First-principles data

When Cu6Ag2Ge (Imm2, #44) is calculated with r2SCAN, the mean nearest-neighbour (NN) distance of silver for a coordination number of 12 is 2.703 angstrom.
When Ag4Au2In (Cm) is calculated with r2SCAN, the mean nearest-neighbour (NN) distance of silver for a coordination number of 12 is 2.934 angstrom and the mean nearest-neighbour (NN) distance of gold for a coordination number of 12 is 2.940 angstrom.
When Ag2Au4In (Cm) is calculated with r2SCAN, the mean nearest-neighbour (NN) distance of silver for a coordination number of 12 is 2.932 angstrom and the mean nearest-neighbour (NN) distance of gold for a coordination number of 12 is 2.942 angstrom.
When Ag2AuCu5 (Cmmm) is calculated with r2SCAN, the mean nearest-neighbour (NN) distance of silver for a coordination number of 12 is 2.691 angstrom.